DFT results

We ran vdW-DF2 on a freestanding sheet of Zr3HfS12 (remark: doubtful: it includes the strain energy of another functional's geometry) and found that its mixing energy relative to isostructural ZrS3 and HfS3 sheets is 0.118 meV/atom.

We ran PBEsol on a freestanding sheet of ZrHf3S12 and found that its mixing energy relative to isostructural ZrS3 and HfS3 sheets is 0.093 meV/atom.